Calculated properties

monoclinic Fe₃F₈ (#12) | r2SCAN+U+rVV10 | net magnetization: 0.55 μB/atom
CsMn4N3 (P4/mmm) | r²SCAN | net magnetization: 0.00 μB/atom
CrO3 (Ama2) | GGA-PBE | net magnetization: 0.00 μB/atom
Na4NiO4 (P-421c) | r²SCAN | net magnetization: 0.44 μB/atom
rhombohedral Si₂O₃Br₂ (#146) | r2SCAN+rVV10 | net magnetization: 0.00 μB/atom
monoclinic CsPbO(CO₃) (#5) | r²SCAN | net magnetization: 0.00 μB/atom
NaCl (P42/mnm) | r²SCAN | net magnetization: 0.00 μB/atom
orthorhombic ZrMnIr₂ (#47) | r²SCAN | net magnetization: 0.00 μB/atom